| Crystal | Symmetry | Case | Functional | Electron effective mass m* [m_e] |
|---|---|---|---|---|
| GdGa3O6 | #146 | - | DFT (LDA) | 0.30 |
| Mo4Se3STe4 | - | atomically thin sheet | DFT (LDA) | 2.02 |